{"compound": "bilayer of a-HfO2 on top of a-SiO2", "system": "Si atom (bonded to 1 H at 1.59 Å and 4 O at 1.64 to 1.81 Å; bonded to the added H; 2.4 Å into the amorphous SiO2 from the interface) at interstitial H (charge -1; 0.9 Å into the amorphous SiO2 from the interface) in a stack", "method": "PBEsol ΔSCF on HSE06 geometries", "remark": "atoms' shifts narrowly missed their lab check; one small model of the interface; the frozen core made Si's shifts 12% too large in test molecules", "core-hole screening part of the silicon 2p XPS peak shift from the mean position inside the defect-free amorphous SiO2 layer [eV]": -0.46}
{"compound": "SiO2 on (001) silicon (model 3)", "system": "Si atom (bonded to 3 Si at 2.35 to 2.39 Å; 3.7 Å from the defect's centre; 8.9 Å into the Si from the interface) at a Si vacancy (charge -2; 8.8 Å into the Si from the interface) in a stack", "method": "PBEsol ΔSCF on HSE06 geometries", "remark": "atoms' shifts narrowly missed their lab check; one small model of the interface; the carrier is trapped on other atoms nearby; the frozen core made Si's shifts 12% too large in test molecules", "screening part of the defect-induced Si 2p core-level shift (same atom, with vs. without the defect) [eV]": -0.21}
{"compound": "SiO2-on-Si3N4 structure", "system": "Si atom (bonded to 4 N at 1.67 to 1.82 Å; 3.1 Å from the defect's centre; 6.9 Å into the amorphous Si3N4 from the interface) at an N vacancy (charge +1; 4.6 Å into the amorphous Si3N4 from the interface) in a stack", "method": "PBEsol ΔSCF on HSE06 geometries", "remark": "atoms' shifts narrowly missed their lab check; one small model of the interface; the frozen core made Si's shifts 12% too large in test molecules", "screening part of the defect-induced Si 2p core-level shift (same atom, with vs. without the defect) [eV]": -0.01}